Computed values

PET-OMat-S (machine-learned potential) run on Na₃AgLi₄Se₄ (P4̄3m) finished: formation energy per atom = -1.00 eV/atom
WC run on silicon-I, (110) face, d_slab = 9.6 Å, hydrogen termination finished: computed direct gap Eg,dir = 1.034 eV; vs measured: bulk Si (Fd-3m): smallest direct gap 3.4 eV (300 K)